Crystal  Space group  Functional  Formation energy [eV/atom]
Ba2NiRuO6  Fm-3m  r2SCAN+U  -2.07
RbTl5Br6  C2/m  r2SCAN+rVV10  -1.10
Mn2Zn6Ge  C2/m  DFT (r2SCAN)  -0.04
Mg2PtAl3  P63/mmc  DFT (r2SCAN)  -0.54
Sr2CaRh4Sb3  P-4m2  DFT (r2SCAN)  -0.78
Pd7Cu2Au3  Fmmm  DFT (r2SCAN)  -0.09
Zr3Pd4Bi2Sb2  I-42m  DFT (r2SCAN)  -0.72
Cd2SbP2I  C2/c  r2SCAN+rVV10  -0.28
PaFeAsN  P4/nmm  DFT (r2SCAN)  -1.26
Y3Mg3Ni2  C2/m  DFT (r2SCAN)  -0.19
Y4BiSb2As  P2/m  r2SCAN+rVV10  -1.41
Cs2Rb3NpO6  C2/m  DFT (r2SCAN)  -2.15
HfTiN  P3m1  DFT (r2SCAN)  -1.35
C9H12N2O2S  P2_1  r2SCAN+rVV10  -0.21
Sc2MoIr5B2  P4/mbm  DFT (r2SCAN)  -0.71
SiSe2F5  C2/m  r2SCAN+rVV10  -2.36